First-principles data

- CH$_{3}$CH$_{2}$OH* → CH$_{3}$CHOH* + H* on Ru(0001) precovered with 1.3 dmbd nm⁻², 1.59 nm² cell, dmbd: 2,3-dimethylbutadiene: RPBE//rev-vdW-DF2 (remark: the reactant is unbound in this method, so this means little) E$_{a}$ from the adsorbed reactant 0.91 eV
- breakdown of Rh(CH$_{2}$CHCH$_{2}$)(CO)$_{2}$* into Rh(CH$_{2}$CHCH$_{2}$)(CO)* and CO* on an Rh(211) surface carrying a preadsorbed O layer of 7.5 atoms per nm², 1.07 nm² of surface per periodic cell: rev-vdW-DF2 (remark: this method missed its lab check on clean surfaces' barriers; the layer rearranges into a higher form than its reference, and a lower one may exist) E$_{a}$ from the adsorbed reactant 0.33 eV, E$_{TS}$ relative to the gas-phase reactant -2.12 eV
- the reaction SiBr3N(CH3)2* → N(CH3)2* + SiBr3* on Si-terminated HfSi(210) (axes b < c < a): rev-vdW-DF2 (remark: this method missed its lab check; the path may rise further; a lower path, on which other bonds change too, may exist; only an estimate, as no saddle converged) E$_{a}$ from the adsorbed reactant 0.46 eV, E$_{TS}$ relative to the gas-phase reactant -0.66 eV
- reaction chd* → cyclo[CH$_{2}$CHCHCHCHCH]* + H* on Mo(110) precovered with 2.7 CH$_{2}$CHCH$_{2}$ per nm², 1.12 nm² cell, chd: 1,3-cyclohexadiene: rev-vdW-DF2 (remark: this method missed its lab check on clean surfaces' barriers; the layer rearranges into a higher form than its reference, and a lower one may exist) E$_{a}$ from the adsorbed reactant 0.16 eV, transition-state energy relative to that on the clean surface, both referenced to the gas phase 0.81 eV